Si dangling bond (backed by two O and one Si) with added Cl near the interface of SiO2 on Si(001) (model 2), in the amorphous SiO2, 0.9 Å away from interface 1 by HISS (remark: one site in one model; shallow levels aren't counted; a lower structure may be missing) => stable charge across the gap of Si 0.00 e
a regular Si atom (as a self-trapping site) near the interface of HfO2/SiO2 on Si(001) (model 2), 0.5 Å into the amorphous HfO2 from interface 2, the first interface of SiO2 with HfO2, at a site bonded to 4 O by HISS (remark: one site in one model; shallow levels aren't counted) => stable charge across the gap of Si 0.00 e